First-principles data

compound  case  functional  remark  result
clean Si(001)-2×1  band of the symmetric C-H stretch of CH3 bonded to Si (one mode per cell) at the reacting site after the step SiH3CH3(g) → SiH2CH3* + H* (at the two atoms of one dimer (bare Si and bare Ge)), 2.4 nm² cell  DFT-PBEsol  not checked against measurements; the product may have lower forms; rough, from few k-points  infrared intensity (per cell, summed over both in-plane directions) 2.3 km/mol
(101)-oriented alpha-cristobalite SiO₂ with 4.9 Q3 Si-OH surface sites per nm²  band of the O-H stretch of OH bonded to Si (2 modes per cell) at the reacting site before the step O-H* + InMe3 → O-InMe2* + CH4, supercell cross-section 1.6 nm²  DFT-PBEsol  not checked against measurements; rough, from few k-points  infrared intensity (per cell, summed over both in-plane directions) 790 km/mol
clean Ru(0001) surface  band of the C-C stretch of CH bonded to two C and Ru (mixed with the bend of CH bonded to two C and Ru; the 4th highest in wavenumber of 4 such; one mode per cell) at the reacting site after the step aniline → NHPh* + H* (aniline dissociates at a bond to H), supercell cross-section 1.0 nm²  DFT-PBEsol  not checked against measurements; the product may have lower forms  infrared intensity (per cell, field normal to the surface) 1.2 km/mol
bare Co(0001)  band of the rock of CH2 bonded to C and S (mixed with the rock of CH3 bonded to C; one mode per cell) at the reacting site after the step EtSH → SEt* + H* (EtSH dissociates at a bond to H), 0.8 nm² cell  DFT-PBEsol  not checked against measurements; the product may have lower forms  infrared intensity (per cell, field normal to the surface) 0.1 km/mol
OH-covered monoclinic HfO₂(-111) (2.3 terminal OH nm⁻², 2.3 bridging OH nm⁻²)  band of the rock of CH3 bonded to Si (the lower in wavenumber of 2 such; one mode per cell) at the reacting site after the step O-H* + SiMe2(NMe2)2 → O-SiMe2(NMe2)* + HNMe2, supercell cross-section 1.3 nm²  rev-vdW-DF2  not checked against measurements; the product may have lower forms  infrared intensity (per cell, field normal to the surface) 0.0 km/mol
β-Si₃N₄(0001) surface terminated with 6.0 NH₂ and 6.0 NH per nm²  band of the rock of CH3 bonded to N (mixed with the antisymmetric deformation of CH3 bonded to N; the highest in wavenumber of 3 such; 2 modes per cell) at the reacting site after the step N-H* + SiMe2(NMe2)2 → N-SiMe(NMe2)2* + CH4, supercell cross-section 1.5 nm²  rev-vdW-DF2  not checked against measurements; the product may have lower forms  infrared intensity (per cell, field normal to the surface) 19 km/mol
hydroxylated α-Al₂O₃(0001) (15.3 bridging OH/nm²)  band of the bend of OH bonded to two Al (one mode per cell) at the reacting site before the step O-HfCl3* + H2O → O-HfCl2(OH)* + HCl (earlier: HfCl4 binds at O-H and loses Cl as HCl), supercell cross-section 1.4 nm²  r²SCAN+rVV10  not checked against measurements  infrared intensity (per cell, field normal to the surface) 16 km/mol
H:Si₀.₅Ge₀.₅(100)-2×1 with both atoms of every dimer singly H-terminated  band of the antisymmetric C-H stretch of CH3 bonded to N (the higher in wavenumber of 2 such; 3 modes per cell) at the reacting site after the step Si-H* + Hf(NMe2)4 → Si-Hf(NMe2)3* + HNMe2, supercell cross-section 1.2 nm²  r²SCAN+rVV10  not checked against measurements; this method's intensities are noisy on Si and Ge, and weak ones by twofold or more; one random arrangement of the alloy; the product may have lower forms  infrared intensity (per cell, field normal to the surface) 4.8 km/mol
H-covered Ge(001)-2×1, with its top layer of Si  band of the antisymmetric stretch of H bonded to two Si (one mode per cell) at the reacting site after the step H* + H* → H2(g) (with both atoms from the first of two neighbouring top atoms that aren't dimerised (SiH-H and SiH-H); each site atom also has an outer H), 2.6 nm² cell  r²SCAN+rVV10  not checked against measurements; this method's intensities are noisy on Si and Ge, and weak ones by twofold or more; the product may have lower forms  infrared intensity (per cell, field normal to the surface) 2.0 km/mol